## cubic Al₂NiCo (Fm-3m, cubic)
DFT-HSE06 results
average DOS within approximately ±0.2 eV of the Fermi level: 0.176 states/eV per atom
spin polarization P close to the Fermi level: 21.61 %
isotropic shear modulus μ (Hill approximation): 101.3 GPa
polycrystalline Young's modulus (Hill): 248.4 GPa
elastic stiffness c11: 249.1 GPa
elastic stiffness c12: 102.8 GPa

## tetragonal SnCuAg (I4/mmm, tetragonal)
DFT (LDA) results
average DOS within approximately ±0.2 eV of the Fermi level: 0.314 states/eV per atom

## HfTiTe4 (P2/m)
HSE12s results
average DOS within approximately ±0.2 eV of the Fermi level: 0.188 states/eV per atom

## VPdS2 (P-6m2)
r2SCAN+rVV10 results
average DOS within approximately ±0.2 eV of the Fermi level: 0.566 states/eV per atom
average band velocity magnitude at EF: 3.066 10⁵ m/s

## tetragonal ZnIrCa₂C (P4/mmm, tetragonal), P = 20 GPa
MGGAC results
average DOS within approximately ±0.2 eV of the Fermi level: 0.418 states/eV per atom

## TaMo3Rh2Co2 (Fmm2)
HSE12s results
remark: doubtful: the k-mesh, or the interpolation on it, may be too coarse
average DOS within approximately ±0.2 eV of the Fermi level: 0.626 states/eV per atom

## L12 Pd₃Fe (Pm-3m, cubic)
DFT-PBEsol results
average DOS within approximately ±0.2 eV of the Fermi level: 0.969 states/eV per atom
average band velocity magnitude at EF: 2.873 10⁵ m/s
spin polarization P close to the Fermi level: -51.09 %
highest spin magnetic moment among all atomic sites: 3.248 μB
experiment: ordered moment 3.1 μB (ordered, for Fe)

## NiAs-type niobium(II) sulfide, P = 5 GPa
DFT-HSE06 results
average DOS within approximately ±0.2 eV of the Fermi level: 0.524 states/eV per atom
average band velocity magnitude at EF: 6.735 10⁵ m/s